HSE06 run on K₃NaMoWO₈ in P3m1, ε_[11-20] = +0.5%, uniaxial finished: computed smallest direct gap = 6.361 eV, E_strain = 0.066 meV/atom, uniaxial tensile stress (negative in compression) = 0.203 GPa
HSE06 run on MgAg₂SiS₄ in I-42m, pressure: 2 GPa finished: computed smallest direct gap = 2.856 eV
r2SCAN0 run on ordered CaS₀.₅Se₀.₅ in P4/mmm, +1.5% (001) biaxial strain, out-of-plane dimension fixed finished: computed smallest direct gap = 4.260 eV
DD-r2SCANH run on ScAgS₂ in P-42₁m, at the lattice parameters of ScAgSe₂ finished: computed smallest direct gap = 1.736 eV